crystal; case; method; remark; ΔE_seg (reference: same defect in bulk IrAl, negative = segregation favored) [eV]
migration of the complex of substitutional Mn and a vacancy on Al sites along the Σ3 (111) symmetric tilt grain boundary about [1-10] in CsCl-structured IrAl; -; PBEsol; not checked against measurements; 1.84
diffusion of the Ir self-interstitial along the coincidence interface of IrAl(110) with Ta-terminated WC-type TaN(0001); 9:16 surface unit cells, twist angle 5.9°, in-plane strain in TaN of -0.4% and -4.2%; PBEsol; "the same calculation in r2SCAN missed its lab check; an idealized interface"; -3.24
diffusion of the interstitial O along the coincidence interface of IrAl(110) with O-terminated α-quartz SiO2(0001); 10:6 surface unit cells, twist angle 0°, in-plane strain in SiO₂ of 1.4% and -0.6%; RPBE; "the same calculation in r2SCAN missed its lab check; an idealized interface; metastable, as the host can rebuild around the defect"; -3.34